Calculated properties

With HSE06 on r2SCAN geometries, we obtain for ZnO (P63mc) with Al on 2.08% of the Zn sites (8.8×10²⁰ cm⁻³) (periodic array of neutral dopants, at the undoped r2SCAN lattice, no spin-orbit coupling) (remark: this method missed its lab check) a computed energy gap change of the dopant-free host with an equal number of excess electrons in a homogeneous neutralizing background of -0.105 eV, an increase in the absorption threshold energy on adding the same number of electrons to the undoped host in jellium of 1.056 eV, an optical effective mass m*$_{opt}$ of the dopant-free host with as many extra electrons and a uniform neutralizing background of 0.411 m0 and an unscreened ω$_p$ of the jellium-compensated pristine host at equal electron concentration of 1.72 eV. Calculations on 4H-SiC (P63mc) doped with 7.6×10²⁰ cm⁻³ Sb (1.56% of the C sublattice) (periodic array of neutral dopants, site beside 4 Si (hexagonal), at the undoped r2SCAN lattice, site symmetry 3m, no spin-orbit coupling) with LAK on r2SCAN geometries (remark: the same calculation in HSE06 missed its lab check; another form is close in energy, and other methods may prefer it) yield a computed energy gap change of the dopant-free host with an equal number of excess electrons in a homogeneous neutralizing background of -0.019 eV, an optical effective mass m*$_{opt}$ of the dopant-free host with as many extra electrons and a uniform neutralizing background of 0.432 m0 and an unscreened ω$_p$ of the jellium-compensated pristine host at equal electron concentration of 1.55 eV. Calculations on rhombohedral (R3m) InGaZnO$_4$ in which 6.25% of the Ga is replaced by Ge ([Ge] = 7.7×10²⁰ cm⁻³) (crystal with Ga and Zn in separate layers, periodic array of neutral dopants, at the undoped r2SCAN lattice, no spin-orbit coupling) with r2SCAN (remark: the same calculation in HSE06 missed its lab check) yield a computed energy gap change of the dopant-free host with an equal number of excess electrons in a homogeneous neutralizing background of -0.001 eV, an increase in the absorption threshold energy on adding the same number of electrons to the undoped host in jellium of 1.007 eV, an optical effective mass m*$_{opt}$ of the dopant-free host with as many extra electrons and a uniform neutralizing background of 0.390 m0 and an unscreened ω$_p$ of the jellium-compensated pristine host at equal electron concentration of 1.65 eV. Calculations on Ge:Ga (Fd-3m, [Ga] = 8.1×10²⁰ cm⁻³, 1.85% of Ge sites) (periodic array of neutral dopants, at the undoped r2SCAN lattice, no spin-orbit coupling, conduction band edge taken at L) with TASK on r2SCAN geometries (remark: the same calculation in HSE06 missed its lab check; the band edge that is followed isn't the host's outermost in this method) yield a computed host band gap change from the same number of free holes alone (jellium countercharge, no dopant atoms) of 0.010 eV. Calculations on 3C-SiC (F-43m) with Al on 3.12% of the Si sites (1.5×10²¹ cm⁻³) (periodic array of neutral dopants, at the undoped r2SCAN lattice, no spin-orbit coupling) with LAK on r2SCAN geometries (remark: the same calculation in HSE06 missed its lab check) yield a computed host band gap change from the same number of free holes alone (jellium countercharge, no dopant atoms) of 0.041 eV, an optical mass of the pristine host at the same hole density with compensating jellium of 0.713 m0 and an unscreened plasma frequency ħω_p (undoped host, same hole density, compensating jellium) of 1.71 eV. With r2SCAN on r2SCAN+rVV10 geometries, we obtain for 2H-WS2 (P63/mmc) with Ta on 3.12% of the W sites (5.7×10²⁰ cm⁻³) (bulk layered crystal, periodic array of neutral dopants, at the undoped r2SCAN+rVV10 lattice, no spin-orbit coupling) (remark: the same calculation in HSE06 missed its lab check) a computed host band gap change from the same number of free holes alone (jellium countercharge, no dopant atoms) of 0.007 eV, an optical mass of the pristine host at the same hole density with compensating jellium of 0.767 m0 and an unscreened plasma frequency ħω_p (undoped host, same hole density, compensating jellium) of 1.02 eV. Calculations on Si3Ge (P-4m2) with Ga on 4.17% of the Si sites (1.5×10²¹ cm⁻³) (ordered alloy, periodic array of neutral dopants, site beside 2 Si and 2 Ge, at the undoped r2SCAN lattice, site symmetry mm2, no spin-orbit coupling) with LAK on r2SCAN geometries (remark: the same calculation in HSE06 missed its lab check; another form is close in energy, and other methods may prefer it) yield a computed host band gap change from the same number of free holes alone (jellium countercharge, no dopant atoms) of 0.030 eV, an optical mass of the pristine host at the same hole density with compensating jellium of 0.391 m0 and an unscreened plasma frequency ħω_p (undoped host, same hole density, compensating jellium) of 2.31 eV. Calculations on SiGe (F-43m) with Al on 1.56% of the Si sites (3.7×10²⁰ cm⁻³) (ordered alloy, periodic array of neutral dopants, at the undoped r2SCAN lattice, no spin-orbit coupling) with r2SCAN (remark: the same calculation in HSE06 missed its lab check) yield a computed host band gap change from the same number of free holes alone (jellium countercharge, no dopant atoms) of 0.008 eV, an optical mass of the pristine host at the same hole density with compensating jellium of 0.299 m0 and an unscreened plasma frequency ħω_p (undoped host, same hole density, compensating jellium) of 1.30 eV. With r2SCAN, we obtain for F-doped SnO$_2$ (P42/mnm, 1.04% of O sites substituted, 5.7×10²⁰ cm⁻³) (periodic array of neutral dopants, at the undoped r2SCAN lattice, no spin-orbit coupling) (remark: the same calculation in HSE06 missed its lab check) a computed energy gap change of the dopant-free host with an equal number of excess electrons in a homogeneous neutralizing background of -0.003 eV, an increase in the absorption threshold energy on adding the same number of electrons to the undoped host in jellium of 1.026 eV, an optical effective mass m*$_{opt}$ of the dopant-free host with as many extra electrons and a uniform neutralizing background of 0.344 m0 and an unscreened ω$_p$ of the jellium-compensated pristine host at equal electron concentration of 1.52 eV. With TASK on r2SCAN geometries, we obtain for tin-doped GaAs (F-43m) with a dopant concentration of 3.4×10²⁰ atoms/cm³ (1.56% of the gallium replaced) (periodic array of neutral dopants, at the undoped r2SCAN lattice, no spin-orbit coupling) (remark: the same calculation in HSE06 missed its lab check) a computed energy gap change of the dopant-free host with an equal number of excess electrons in a homogeneous neutralizing background of -0.006 eV. With LAK on r2SCAN geometries, we obtain for ZnO (P63mc) with Lu on 2.78% of the Zn sites (1.2×10²¹ cm⁻³) (periodic array of neutral dopants, at the undoped r2SCAN lattice, no spin-orbit coupling) (remark: the same calculation in HSE06 missed its lab check) a computed energy gap change of the dopant-free host with an equal number of excess electrons in a homogeneous neutralizing background of -0.009 eV, an increase in the absorption threshold energy on adding the same number of electrons to the undoped host in jellium of 1.313 eV, an optical effective mass m*$_{opt}$ of the dopant-free host with as many extra electrons and a uniform neutralizing background of 0.469 m0 and an unscreened ω$_p$ of the jellium-compensated pristine host at equal electron concentration of 1.86 eV. With HSE06 on r2SCAN geometries, we obtain for cubic SiC (3C, F-43m) with 3.12% of the silicon atoms replaced by phosphorus (1.5×10²¹ cm⁻³) (periodic array of neutral dopants, at the undoped r2SCAN lattice, no spin-orbit coupling) (remark: this method missed its lab check) a computed energy gap change of the dopant-free host with an equal number of excess electrons in a homogeneous neutralizing background of -0.052 eV, an optical effective mass m*$_{opt}$ of the dopant-free host with as many extra electrons and a uniform neutralizing background of 0.358 m0 and an unscreened ω$_p$ of the jellium-compensated pristine host at equal electron concentration of 2.41 eV. Calculations on Si$_3$Ge (P-4m2) with a substitutional Te concentration of 2.5×10²⁰/cm³ (2.08% of Ge lattice sites) (ordered alloy, periodic array of neutral dopants, at the undoped r2SCAN lattice, no spin-orbit coupling) with r2SCAN (remark: the same calculation in HSE06 missed its lab check) yield a computed energy gap change of the dopant-free host with an equal number of excess electrons in a homogeneous neutralizing background of 0.000 eV. Calculations on 4H-SiC (P63mc) doped with 3.8×10²⁰ cm⁻³ P (0.781% of the C sublattice) (periodic array of neutral dopants, site beside 4 Si (quasi-cubic), at the undoped r2SCAN lattice, site symmetry 3m, no spin-orbit coupling) with r2SCAN (remark: the same calculation in HSE06 missed its lab check; another form is close in energy, and other methods may prefer it) yield a computed energy gap change of the dopant-free host with an equal number of excess electrons in a homogeneous neutralizing background of -0.003 eV, an optical effective mass m*$_{opt}$ of the dopant-free host with as many extra electrons and a uniform neutralizing background of 0.407 m0 and an unscreened ω$_p$ of the jellium-compensated pristine host at equal electron concentration of 1.13 eV. Calculations on cadmium-doped InP (F-43m) with a dopant concentration of 6.1×10²⁰ atoms/cm³ (3.12% of the indium replaced) (periodic array of neutral dopants, at the undoped r2SCAN+rVV10 lattice, no spin-orbit coupling) with HSE06 on r2SCAN geometries (remark: this method missed its lab check) yield a computed host band gap change from the same number of free holes alone (jellium countercharge, no dopant atoms) of -0.007 eV, an optical gap widening in a charged cell of the undoped host with as many holes and a uniform negative background of 0.332 eV, an optical mass of the pristine host at the same hole density with compensating jellium of 0.495 m0 and an unscreened plasma frequency ħω_p (undoped host, same hole density, compensating jellium) of 1.31 eV. Calculations on 2H-WS$_2$ (space group P63/mmc) with Nb replacing 3.12% of the W atoms (5.7×10²⁰ cm⁻³) (bulk layered crystal, periodic array of neutral dopants, at the undoped r2SCAN+rVV10 lattice, no spin-orbit coupling) with TASK on r2SCAN+rVV10 geometries (remark: the same calculation in HSE06 missed its lab check) yield a computed host band gap change from the same number of free holes alone (jellium countercharge, no dopant atoms) of 0.004 eV, an optical mass of the pristine host at the same hole density with compensating jellium of 0.740 m0 and an unscreened plasma frequency ħω_p (undoped host, same hole density, compensating jellium) of 1.03 eV. With r2SCAN, we obtain for Si3Ge (P-4m2) with Sb on 4.17% of the Si sites (1.5×10²¹ cm⁻³) (ordered alloy, periodic array of neutral dopants, site beside 2 Si and 2 Ge, at the undoped r2SCAN lattice, site symmetry mm2, no spin-orbit coupling) (remark: the same calculation in HSE06 missed its lab check; another form is close in energy, and other methods may prefer it) a computed energy gap change of the dopant-free host with an equal number of excess electrons in a homogeneous neutralizing background of -0.006 eV. With r2SCAN, we obtain for cubic In$_2$O$_3$ (space group Ia-3) in which F replaces 2.08% of the O atoms (9.5×10²⁰ cm⁻³) (periodic array of neutral dopants, at the undoped r2SCAN lattice, no spin-orbit coupling) (remark: the same calculation in HSE06 missed its lab check) a computed energy gap change of the dopant-free host with an equal number of excess electrons in a homogeneous neutralizing background of -0.020 eV, an increase in the absorption threshold energy on adding the same number of electrons to the undoped host in jellium of 1.206 eV, an optical effective mass m*$_{opt}$ of the dopant-free host with as many extra electrons and a uniform neutralizing background of 0.388 m0 and an unscreened ω$_p$ of the jellium-compensated pristine host at equal electron concentration of 1.84 eV. Calculations on R3m InGaZnO$_4$ with 11.1% of the In atoms replaced by Sn (1.4×10²¹ cm⁻³) (crystal with Ga and Zn in separate layers, periodic array of neutral dopants, at the undoped r2SCAN lattice, no spin-orbit coupling) with r2SCAN (remark: the same calculation in HSE06 missed its lab check) yield a computed energy gap change of the dopant-free host with an equal number of excess electrons in a homogeneous neutralizing background of -0.002 eV, an increase in the absorption threshold energy on adding the same number of electrons to the undoped host in jellium of 1.355 eV, an optical effective mass m*$_{opt}$ of the dopant-free host with as many extra electrons and a uniform neutralizing background of 0.465 m0 and an unscreened ω$_p$ of the jellium-compensated pristine host at equal electron concentration of 2.01 eV. With LAK on r2SCAN geometries, we obtain for Cl-doped SnO$_2$ (P42/mnm, 1.04% of O sites substituted, 5.7×10²⁰ cm⁻³) (periodic array of neutral dopants, at the undoped r2SCAN lattice, site symmetry mm2, no spin-orbit coupling) (remark: the same calculation in HSE06 missed its lab check; another form is close in energy, and other methods may prefer it) a computed energy gap change of the dopant-free host with an equal number of excess electrons in a homogeneous neutralizing background of -0.001 eV, an increase in the absorption threshold energy on adding the same number of electrons to the undoped host in jellium of 0.991 eV, an optical effective mass m*$_{opt}$ of the dopant-free host with as many extra electrons and a uniform neutralizing background of 0.350 m0 and an unscreened ω$_p$ of the jellium-compensated pristine host at equal electron concentration of 1.50 eV. With r2SCAN, we obtain for Ge:As (Fd-3m, [As] = 2.0×10²⁰ cm⁻³, 0.463% of Ge sites) (periodic array of neutral dopants, at the undoped r2SCAN lattice, no spin-orbit coupling, conduction band edge taken at L) (remark: the same calculation in HSE06 missed its lab check; the band edge that is followed isn't the host's outermost in this method) a computed energy gap change of the dopant-free host with an equal number of excess electrons in a homogeneous neutralizing background of -0.002 eV. With r2SCAN, we obtain for beryllium-doped GaAs (F-43m) with a dopant concentration of 8.1×10²⁰ atoms/cm³ (3.7% of the gallium replaced) (periodic array of neutral dopants, at the undoped r2SCAN lattice, no spin-orbit coupling) (remark: the same calculation in HSE06 missed its lab check) a computed host band gap change from the same number of free holes alone (jellium countercharge, no dopant atoms) of 0.007 eV, an optical gap widening in a charged cell of the undoped host with as many holes and a uniform negative background of 0.477 eV, an optical mass of the pristine host at the same hole density with compensating jellium of 0.415 m0 and an unscreened plasma frequency ħω_p (undoped host, same hole density, compensating jellium) of 1.64 eV. Calculations on 4H-SiC (P63mc) doped with arsenic to 1.3×10²¹ cm⁻³ (2.78% of the carbon sites) (periodic array of neutral dopants, site beside 4 Si (hexagonal), at the undoped r2SCAN lattice, site symmetry 3m, no spin-orbit coupling) with TASK on r2SCAN geometries (remark: the same calculation in HSE06 missed its lab check; another form is close in energy, and other methods may prefer it) yield a computed energy gap change of the dopant-free host with an equal number of excess electrons in a homogeneous neutralizing background of -0.035 eV, an optical effective mass m*$_{opt}$ of the dopant-free host with as many extra electrons and a uniform neutralizing background of 0.427 m0 and an unscreened ω$_p$ of the jellium-compensated pristine host at equal electron concentration of 2.08 eV. Calculations on P-doped Si$_3$Ge (P-4m2, 0.694% of Si sites substituted, 2.5×10²⁰ cm⁻³) (ordered alloy, periodic array of neutral dopants, site beside 4 Si, at the undoped r2SCAN lattice, site symmetry -42m, no spin-orbit coupling) with LAK on r2SCAN geometries (remark: the same calculation in HSE06 missed its lab check; another form is close in energy, and other methods may prefer it) yield a computed energy gap change of the dopant-free host with an equal number of excess electrons in a homogeneous neutralizing background of 0.002 eV. With LAK on r2SCAN geometries, we obtain for GaAs (F-43m) with Mg on 6.25% of the Ga sites (1.4×10²¹ cm⁻³) (periodic array of neutral dopants, at the undoped r2SCAN lattice, no spin-orbit coupling) (remark: the same calculation in HSE06 missed its lab check) a computed host band gap change from the same number of free holes alone (jellium countercharge, no dopant atoms) of 0.001 eV, an optical gap widening in a charged cell of the undoped host with as many holes and a uniform negative background of 0.626 eV, an optical mass of the pristine host at the same hole density with compensating jellium of 0.456 m0 and an unscreened plasma frequency ħω_p (undoped host, same hole density, compensating jellium) of 2.04 eV. Calculations on 2H-MoSe$_2$ (space group P63/mmc) with Re replacing 3.12% of the Mo atoms (5.0×10²⁰ cm⁻³) (bulk layered crystal, periodic array of neutral dopants, at the undoped r2SCAN+rVV10 lattice, no spin-orbit coupling) with r2SCAN on r2SCAN+rVV10 geometries (remark: the same calculation in HSE06 missed its lab check) yield a computed energy gap change of the dopant-free host with an equal number of excess electrons in a homogeneous neutralizing background of -0.002 eV. Calculations on Si3Ge (P-4m2) with In on 0.694% of the Si sites (2.5×10²⁰ cm⁻³) (ordered alloy, periodic array of neutral dopants, site beside 2 Si and 2 Ge, at the undoped r2SCAN lattice, site symmetry mm2, no spin-orbit coupling) with r2SCAN (remark: the same calculation in HSE06 missed its lab check; another form is close in energy, and other methods may prefer it) yield a computed host band gap change from the same number of free holes alone (jellium countercharge, no dopant atoms) of 0.005 eV, an optical mass of the pristine host at the same hole density with compensating jellium of 0.317 m0 and an unscreened plasma frequency ħω_p (undoped host, same hole density, compensating jellium) of 1.04 eV. With TASK on r2SCAN geometries, we obtain for Si3Ge (P-4m2) with P on 4.17% of the Si sites (1.5×10²¹ cm⁻³) (ordered alloy, periodic array of neutral dopants, site beside 4 Si, at the undoped r2SCAN lattice, site symmetry -42m, no spin-orbit coupling) (remark: the same calculation in HSE06 missed its lab check; another form is close in energy, and other methods may prefer it) a computed energy gap change of the dopant-free host with an equal number of excess electrons in a homogeneous neutralizing background of -0.044 eV. Calculations on R3m InGaZnO$_4$ with 11.1% of the In atoms replaced by Ta (1.4×10²¹ cm⁻³) (crystal with Ga and Zn in separate layers, periodic array of neutral dopants, at the undoped r2SCAN lattice, no spin-orbit coupling) with HSE06 on r2SCAN geometries (remark: this method missed its lab check) yield a computed energy gap change of the dopant-free host with an equal number of excess electrons in a homogeneous neutralizing background of -0.200 eV, an increase in the absorption threshold energy on adding the same number of electrons to the undoped host in jellium of 1.808 eV, an optical effective mass m*$_{opt}$ of the dopant-free host with as many extra electrons and a uniform neutralizing background of 0.593 m0 and an unscreened ω$_p$ of the jellium-compensated pristine host at equal electron concentration of 2.52 eV. Calculations on gallium-doped SiGe (F-43m) with a dopant concentration of 3.7×10²⁰ atoms/cm³ (1.56% of the silicon replaced) (ordered alloy, periodic array of neutral dopants, at the undoped r2SCAN lattice, no spin-orbit coupling) with r2SCAN (remark: the same calculation in HSE06 missed its lab check) yield a computed host band gap change from the same number of free holes alone (jellium countercharge, no dopant atoms) of 0.008 eV, an optical mass of the pristine host at the same hole density with compensating jellium of 0.299 m0 and an unscreened plasma frequency ħω_p (undoped host, same hole density, compensating jellium) of 1.30 eV. Calculations on sulfur-doped InAs (F-43m) with a dopant concentration of 6.6×10²⁰ atoms/cm³ (3.7% of the arsenic replaced) (periodic array of neutral dopants, at the undoped r2SCAN+rVV10 lattice, no spin-orbit coupling) with LAK on r2SCAN geometries (remark: the same calculation in HSE06 missed its lab check) yield a computed energy gap change of the dopant-free host with an equal number of excess electrons in a homogeneous neutralizing background of -0.008 eV. Calculations on crystalline InAs (F-43m) containing 6.25 Se_As impurities per hundred As sites (1.1×10²¹ cm⁻³) (periodic array of neutral dopants, at the undoped r2SCAN+rVV10 lattice, no spin-orbit coupling) with HSE06 on r2SCAN geometries (remark: this method missed its lab check) yield a computed energy gap change of the dopant-free host with an equal number of excess electrons in a homogeneous neutralizing background of -0.055 eV.